Computed values

Q: What does mBEEF give for BiRu2Sc (110) (Fm-3m) (6.8 Å thin film)?
A: The density of states within about 0.2 eV of the Fermi level is 0.808 states/eV per atom.

Q: What does r²SCAN give for Au3Pd8 (001) (C2/m) (9.7 Å thin film)?
A: The density of states within about 0.2 eV of the Fermi level is 1.520 states/eV per atom.

Q: What does LDA give for Cu5Au (Cmmm)?
A: The density of states within about 0.2 eV of the Fermi level is 0.287 states/eV per atom.

Task: estimate the optB88-vdW result for D024 Pt3Ti (0001) (P63/mmc) (6.7 Å thin film).
Answer: density of states within about 0.2 eV of the Fermi level 0.711 states/eV per atom

Task: estimate the r2SCAN+SOC result for Ag3AuY2 (110) (P4mm) (10.4 Å thin film) (remark: doubtful).
Answer: density of states within about 0.2 eV of the Fermi level 0.569 states/eV per atom

Task: estimate the vdW-DF3-opt2 result for Al4Ni2Co (100) (C2/m) (4.4 Å thin film).
Answer: density of states within about 0.2 eV of the Fermi level 0.459 states/eV per atom

Q: What does r2SCAN+rVV10 give for NiNbSi (100) (P4/nmm) (8.8 Å thin film)?
A: The density of states within about 0.2 eV of the Fermi level is 0.884 states/eV per atom.

Task: estimate the r²SCAN result for Au2SrP (100) (I-4m2) (6.5 Å thin film).
Answer: density of states within about 0.2 eV of the Fermi level 0.487 states/eV per atom

Q: What does LDA give for Ir4RuY5 (101) (P4/mmm) (13.3 Å thin film) (remark: doubtful)?
A: The density of states within about 0.2 eV of the Fermi level is 0.519 states/eV per atom.

Task: estimate the BLYP result for InRuLa3 (P63/mmc).
Answer: density of states within about 0.2 eV of the Fermi level 0.661 states/eV per atom

Q: What does r2SCAN+SOC give for IrRu5 (10-10) (P-62m) (12.1 Å thin film)?
A: The density of states within about 0.2 eV of the Fermi level is 1.268 states/eV per atom.

Task: estimate the r²SCAN result for Bi2PtNi (11-20) (P-3m1) (8.5 Å thin film).
Answer: density of states within about 0.2 eV of the Fermi level 0.534 states/eV per atom